DFT results

According to r2SCAN meta-GGA, a (110)-oriented surface of TlZn2AuTe4 [I-42m] has a surface energy of 0.24 J/m^2. At the r2SCAN meta-GGA level, a (110)-oriented surface of half-Heusler LiAlSi shows a surface energy of 0.60 J/m^2.